DFT results

gas-phase reaction SiH3I → SiH2 + HI by ωB97M-V//PBE0-D3(BJ) → ΔH_rxn at 298 K 296.2 kJ/mol, Gibbs free energy change of the reaction at 298 K and 1 bar 254 kJ/mol, Gibbs free energy change of the reaction at 500 K and 1 bar 224 kJ/mol, Gibbs free energy change of the reaction at 700 K and 1 bar 196 kJ/mol
one Xe atom on free-standing monolayer h-BN with a four-atom hole (one N and its three neighbours) whose 6 rim atoms are replaced by O by HSE06-D3(BJ) on r2SCAN+rVV10 geometries (remark: r2SCAN+rVV10 missed its lab check on the few such cases measured; partly strain, at r2SCAN+rVV10's lattice constant) → ΔETS for permeation (vs. free gas) 3.20 eV, translocation barrier measured from the physisorption minimum 3.41 eV